Q: What does HSE06 hybrid DFT give for BiVO4 [P4/nbm] (+2% biaxial strain in the (001) plane, other dimensions held)?
A: The calculated band gap is 2.53 eV.

Task: estimate the DFT-LDA result for Sn2SiC2 [#160].
Answer: calculated band gap 0.00 eV

Experimentally, unstrained CuBr (zincblende, F-43m) has a band gap of 2.98 eV.
Q: What does HSEsol give for gamma-cuprous bromide [#216] (under biaxial strain of -1% in the (111) plane)?
A: The calculated band gap is 2.02 eV.

Q: What does revTPSS give for HfCo6Ge4Si2 [P-6m2] (+2% biaxial strain in the (11-20) plane)?
A: The calculated band gap is 0.00 eV.

Task: estimate the HSE06 hybrid DFT result for La2CoTiO6 [#225] (remark: not the ground state).
Answer: calculated band gap 0.00 eV

Task: estimate the rVV10 result for ScB3N4 [#44].
Answer: calculated band gap 0.42 eV

Task: estimate the r2SCAN meta-GGA result for Pt4C [Pm-3m].
Answer: calculated band gap 0.00 eV

Q: What does GW (G0W0 from PBE) give for Ga3PAs2 [#9] (under biaxial strain of +2.25% in the (010) plane)?
A: The calculated band gap is 1.23 eV.

In experiments on BaSnO3 (Pm-3m), the band gap is 3.0 eV.
Q: What does HSE06@PBE give for perovskite barium tin oxide?
A: The calculated band gap is 2.00 eV.

Task: estimate the SCAN result for SnGe4Se5 [#8] (under biaxial strain of -3% in the (001) plane).
Answer: calculated band gap 0.00 eV

Q: What does AM05 give for In2Ga3AlSb6 [#156]?
A: The calculated band gap is 0.00 eV.

Experimentally, SbNbO4 (Pna21) has a band gap of 3.1 eV (powder).
Q: What does DFT (PBEsol) give for SbNbO4 [#119]?
A: The calculated band gap is 0.00 eV.